DFT results

Within rev-vdW-DF2, orthorhombic PdSeS in P212121, no. 19 is found to have a density of 5.88 g/cm³ and an energy above competing phases of 32 meV/atom.
Within r²SCAN+rVV10, hexagonal Ba2SrCl6 in P-6, no. 174 is found to have a density of 3.84 g/cm³, an energy above competing phases of 18 meV/atom and a cohesive energy of 4.57 eV/atom.